DFT results

[r2SCAN+rVV10] LiBeSb [P63mc]: magnetic moment = 0.00 μB/atom